## monoclinic Y4Ir4Ga (No. 12), neutral Ir self-interstitial, supercell of 27 atoms
r2SCAN results
N(E) within ~0.4 eV of E_F: 0.525 states/eV per atom

## monoclinic MnPt6Ni5 (No. 10)
PBEsol+SOC results
N(E) within ~0.4 eV of E_F: 1.470 states/eV per atom
largest local magnetic moment (spin contribution): 3.181 μB
magnitude of the largest atomic orbital magnetic moment: 0.088 μB

## orthorhombic Hf3TiV2Si4Ge2 (No. 25)
LDA results
N(E) within ~0.4 eV of E_F: 0.739 states/eV per atom

## rhombohedral TiMo4 (No. 166), Ta-on-Ti substitution, 1 of 7 replaced
LDA results
N(E) within ~0.4 eV of E_F: 0.576 states/eV per atom

## orthorhombic HfWTi2O8 (No. 21), neutral vacancy on the Ti sublattice, supercell of 36 atoms
PBEsol results
N(E) within ~0.4 eV of E_F: 0.387 states/eV per atom
spin polarization ratio near the Fermi energy: 9.37 %
total spin magnetic moment of the cell: 0.534 μB
largest local magnetic moment (spin contribution): 0.139 μB

## YRhAu2 (I4/mmm)
PBEsol results
N(E) within ~0.4 eV of E_F: 0.443 states/eV per atom

## trigonal Ta3MoC2 (No. 156), neutral vacancy on the Ta sublattice (site 1 of 3), supercell of 24 atoms
r2SCAN results
N(E) within ~0.4 eV of E_F: 0.372 states/eV per atom

## Au12CuIn3 (Amm2), neutral Au vacancy (site 5 of 7), 32-atom cell
PBEsol results
N(E) within ~0.4 eV of E_F: 0.326 states/eV per atom

## NiCuSn2 (P-3m1), Pb substituting for Sn, 1 in 18
r²SCAN+SOC results
N(E) within ~0.4 eV of E_F: 0.398 states/eV per atom

## Ti2ZnN (P63/mmc), Hg substituting for Zn, 25% Hg
sX-LDA results
N(E) within ~0.4 eV of E_F: 0.416 states/eV per atom

## tetragonal NbVGe2Sb2 (No. 99), neutral vacancy on the Nb sublattice, supercell of 24 atoms
HSE06 results
N(E) within ~0.4 eV of E_F: 0.255 states/eV per atom

## monoclinic Ga3AlN3As (No. 8)
PBEsol results
N(E) within ~0.4 eV of E_F: 0.070 states/eV per atom